Formula, Space group, System, Theory, Formation energy [eV]
ScPdGa5, P4/mmm, "neutral Pd vacancy, 28-atom cell, from the pure elements", DFT-r2SCAN, 1.74